Calculated properties

When FeMgB$_4$ in Cmmm, orthorhombic is calculated with r2SCAN, the mean Bader charge (Mg) is 1.72 e, the mean Bader charge (Fe) is 0.49 e and the mean Bader charge (B) is -0.55 e.